The reaction O-H* + Si2H6 → O-SiH3* + SiH4 on amorphous SiO2 surface bearing 4.1 OH groups per nm² (surface cell area 1.45 nm², p = 10 Pa) was studied in transition-state theory on rev-vdW-DF2//r2SCAN+rVV10 (remark: this method missed its lab check on sticking probabilities; a higher saddle may lie on the way; an unconfirmed saddle; one patch of a glass that a learned potential made; the slab has a lower form; with estimated vibrations), where its log10 of the net rate per site in s⁻¹, ignoring competing reactions (150 °C) equals -15.4, its log10 of the net rate per site in s⁻¹, ignoring competing reactions (250 °C) equals -12.4, its log10 of the net rate per site in s⁻¹, ignoring competing reactions (350 °C) equals -10.3 and its log10 of the net rate per site in s⁻¹, ignoring competing reactions (450 °C) equals -8.8.
The reaction [C4H11N]* + MoCl5 → [C4H11N]·MoCl5 at a full inhibitor layer of butylamine (bound by BuNH2 → C4H11N*; 1.7 per nm²) on amorphous Si3N4 surface with 4.3 NH2 nm⁻² and 4.3 NH nm⁻² (surface cell area 1.16 nm², p = 10 Pa) was studied in transition-state theory on rev-vdW-DF2//r2SCAN+rVV10 (remark: not checked against measurements; an unconfirmed saddle; its edge-sharing tetrahedra may be unusually reactive; one patch of a glass that a learned potential made; the slab has a lower form; with estimated vibrations), where its log10 of the net rate per site in s⁻¹, ignoring competing reactions (250 °C) equals 1.5, its log10 of the net rate per site in s⁻¹, ignoring competing reactions (400 °C) equals 3.4 and its log10 of the net rate per site in s⁻¹, ignoring competing reactions (550 °C) equals 2.6.
The reaction Ru(PhEt)(Et-chd) → Ru(PhEt)* + Et-chd* (Ru(PhEt)(Et-chd) = (1-ethyl-1,4-cyclohexadiene)(ethylbenzene)ruthenium) at a full inhibitor layer of butanethiol (bound by BuSH → C4H9S* + ½ H2; 5.7 per nm²), less one molecule per cell, on bare Ru(0001) (1.57 nm² cell, gas at 10 Pa) was studied in transition-state theory on optB88-vdW//r2SCAN+rVV10 (remark: not checked against measurements; from a constrained structure, not a true saddle; the final products' energy is unknown; with estimated vibrations), where its log10 of the net rate per site in s⁻¹, ignoring competing reactions (150 °C) equals -51.3, its log10 of the net rate per site in s⁻¹, ignoring competing reactions (250 °C) equals -41.5 and its log10 of the net rate per site in s⁻¹, ignoring competing reactions (350 °C) equals -34.9.